Calculated properties

Formula	Symmetry	System	Theory	Remark	Result
zinc-blende GaSb	F-43m	vanadium (V, which isn't a vacancy) on Ga's site, in its lowest form at each charge	DD-r2SCAN	not checked against measurements	relaxation volume in charge state -1 with the Fermi level at the valence band maximum 4.8 Å^3; relaxation volume (charge state -1, electron reservoir at the CBM) -18.5 Å^3; ∂E^f/∂ε_biax, (001) plane, tensile ε > 0, q = -1, E_F = VBM -19 meV/%; strain derivative of the defect formation energy for uniaxial stress along [110] (tensile strain positive), charge state -1, E_F at the VBM, minimum over defect orientations -23 meV/%; strain coefficient of the formation energy (tension positive) for uniaxial loading along [110] with free lateral relaxation, most positive over orientations, charge -1, Fermi level at E_V 5 meV/%
Ti interstitial in a-Si4O5N2	-	mean over the most stable site of each cell	DFT-r2SCAN	not checked against measurements; a learned potential made the glass; charge or spin leaves the guest in some cells	trap level E_t − E_v (3+/2+) 0.17 eV; trap level E_t − E_v (2+/+) 1.44 eV